formula  system  functional  calculated band gap E_g [eV]  expt.
(001)-oriented rock salt zinc(II) oxide surface  t_film = 12.8 Å  PBE0@PBE  3.31  bulk ZnO (P63mc): band gap = 3.34 eV